Computed values

Formula	System	Theory	Remark	Result
bare m-HfO2(001) surface	O atom (in C5H7O2; bonded to C, and to Hf of the surface; accepting an H bond from O) of reacted acetylacetone (enol) (split into C5H7O2 (on Hf) and H (on O)), at a coverage of 0.95/nm²	HSE06 ΔSCF on r2SCAN+rVV10 geometries	its lab check passed, but had no case like this; the surface is metastable, as it has a lower form; other products may be lower	O 1s XPS peak position on a binding-energy scale zeroed at the adsorbate-free surface's vacuum level and calibrated with one measured line 538.03 eV; oxygen 1s core-electron binding energy shift (ΔCEBE) from the same level in the substrate 1.98 eV
α-cristobalite SiO2(101) slab with single (Q3) silanols at a coverage of 4.9 nm⁻²	surface O atom (bonded to H and Si, and to La of the adsorbate; 0.1 Å above the adsorbate-free surface's top heavy atom) beside intact adsorbed LaCp3, at a coverage of 0.61/nm²	r2SCAN ΔSCF on r2SCAN+rVV10 geometries	its lab check passed, but had no case like this	O 1s XPS peak position on a binding-energy scale zeroed at the adsorbate-free surface's vacuum level and calibrated with one measured line 538.75 eV; oxygen 1s core-electron binding energy shift (ΔCEBE) from the same level in the substrate 0.78 eV; initial-state contribution to the O 1s core-level shift relative to the substrate peak 0.72 eV; relaxation contribution to the O 1s chemical shift with respect to the substrate peak 0.06 eV
amorphous Al2O3 with 7.2 OH groups/nm²	surface O atom (bonded to Al, and to Mo of the adsorbate; 2.1 Å below the adsorbate-free surface's top heavy atom) beside intact adsorbed MoF6, at a coverage of 0.90/nm²	HSE06 ΔSCF on r2SCAN+rVV10 geometries	its lab check passed, but had no case like this; one small patch, and a learned potential made the glass; the surface is metastable, as it has a lower form; includes a rearrangement of the slab; at best metastable, as a reacted form is lower; a bond of the surface opens	O 1s XPS peak position on a binding-energy scale zeroed at the adsorbate-free surface's vacuum level and calibrated with one measured line 536.76 eV; oxygen 1s core-electron binding energy shift (ΔCEBE) from the same level in the substrate 0.77 eV